intermetallic WNi2Cu (P4/mmm, tetragonal), (110)-oriented surface, 3.8 Å film | DFT (r2SCAN) | density of states N(E) averaged over approximately E_F ± 0.2 eV: 1.014 states/eV per atom
intermetallic SrCd2 (Imma, orthorhombic) | SOGGA | density of states N(E) averaged over approximately E_F ± 0.2 eV: 0.660 states/eV per atom
Y3Ge2 (yttrium germanide) (P4/mbm, tetragonal), (101)-oriented surface, 3.7 Å film | r2SCAN+SOC | density of states N(E) averaged over approximately E_F ± 0.2 eV: 0.948 states/eV per atom
PtPd3Ni4 (I4/mmm), (100) surface, 9.4 Å film | AM05 | density of states N(E) averaged over approximately E_F ± 0.2 eV: 1.736 states/eV per atom | electron spin polarization in an energy window around E_F: -69.37 % | highest spin magnetic moment among all atomic sites: 0.859 μB
SbSe2 (P-3m1, trigonal), sheet, 1 layer | DFT (LDA) | density of states N(E) averaged over approximately E_F ± 0.2 eV: 0.662 states/eV per atom
BaSrPtGe (barium strontium platinum germanide) (R3m, rhombohedral), (11-20)-oriented surface, 4.4 Å film | DFT (r2SCAN) (remark: doubtful) | density of states N(E) averaged over approximately E_F ± 0.2 eV: 1.046 states/eV per atom
Sc4ZrN4 (scandium zirconium nitride) (I4/m, tetragonal), (101)-oriented surface, 11.4 Å film | BEEF-vdW | density of states N(E) averaged over approximately E_F ± 0.2 eV: 0.431 states/eV per atom
TiAu2Zn2 (Cmcm), (001) surface, 6.5 Å film | DFT (PBEsol) | density of states N(E) averaged over approximately E_F ± 0.2 eV: 0.602 states/eV per atom
intermetallic Ba2SrAg (Pnma, orthorhombic), (100)-oriented surface, 12.7 Å film | mBEEF | density of states N(E) averaged over approximately E_F ± 0.2 eV: 1.272 states/eV per atom
intermetallic Cu8In (I4/mmm, tetragonal) | hybrid DFT (HSE06) | density of states N(E) averaged over approximately E_F ± 0.2 eV: 0.240 states/eV per atom
Hf6GaBi2 (P-62m), (10-10) surface, 6.6 Å film | DFT (r2SCAN) | density of states N(E) averaged over approximately E_F ± 0.2 eV: 0.935 states/eV per atom
intermetallic Ag4CuAl3 (P2/m, monoclinic), (110)-oriented surface, 12.3 Å film | DFT (LDA) | density of states N(E) averaged over approximately E_F ± 0.2 eV: 0.300 states/eV per atom